Simulation summary

Q: What does r²SCAN+rVV10 give for the 121Sb Mössbauer spectrum of Ca<sub>2</sub>AgSb (space group P4/mmm)?
A: The antimony isomer shift referenced to InSb is 0.81 mm/s, the e²qQ for Sb is 6.53 mm/s, the electric field gradient V<sub>zz</sub> at Sb is -14.9 ×10²¹ V/m² and the Sb quadrupolar asymmetry parameter η<sub>Q</sub> is 0.00.